Simulation summary

[r²SCAN+rVV10] CO2 on dehydrated amorphous SiO2 with strained, exposed Si and 1.4 free OH/nm², molecularly adsorbed at 0.69 per nm² (remark: this method missed its lab check; one small patch, and a learned potential made the glass; the surface is metastable, as it has a lower form; at best metastable, as a reacted form is lower in r2SCAN+rVV10): adsorption energy (negative if bound) = -0.38 eV
[ωB97M-V//r²SCAN+rVV10] WCl6 adsorbed on amorphous HfO2 with 6.7 OH per nm², coverage 0.84 per nm², intact (remark: not checked against measurements; one small patch, and a learned potential made the glass; at best metastable, as a reacted form is lower in r2SCAN+rVV10; a bond of the surface opens): adsorption energy (negative if bound) = -1.75 eV
[rev-vdW-DF2//r²SCAN+rVV10] O3 adsorbed on the clean α-Al2O3(0001) surface, molecularly adsorbed at 0.73 per nm²: adsorption energy (negative if bound) = -1.13 eV
[HSE06-D3//r²SCAN+rVV10] H2O2 adsorbed on CH3-terminated Si(111), with one CH3 on each top Si atom, molecularly adsorbed at 0.87 per nm² (remark: not checked against measurements; at best metastable, as a reacted form is lower in r2SCAN+rVV10): adsorption energy (negative if bound) = -0.17 eV
[rev-vdW-DF2] thiophene adsorbed on Ru(0001), with a quarter layer of O in hcp hollows (2×2), coverage 0.99 per nm², intact (remark: not checked against measurements; partly dissociated, with a bond stretched by over 18%; a bond of the surface opens): adsorption energy (negative if bound) = -1.60 eV
[rev-vdW-DF2//r²SCAN+rVV10] CF3COOH adsorbed on β-Si3N4(0001) carrying 6.0 F atoms and 6.0 NH groups per square nanometre, molecularly adsorbed at 0.67 per nm² (remark: not checked against measurements): adsorption energy (negative if bound) = -0.52 eV
[optB88-vdW//rev-vdW-DF2] Al(acac)(CH3)2 on the Mo(321) surface, acac: acetylacetonate (remark: the same calculation in rev-vdW-DF2 missed its lab check; some starts fell apart, so it may be short-lived): adsorption energy (negative if bound) = -3.46 eV, formation energy (against Al(s), CH4(g), H2O(g) and H2(g)) = 0.84 eV
[rev-vdW-DF2] Cl atom adsorbed on the Si-terminated Mo3Si(110) surface (remark: this method missed its lab check): adsorption energy (negative if bound) = -3.34 eV, formation energy (against HCl(g) and H2(g)) = -1.07 eV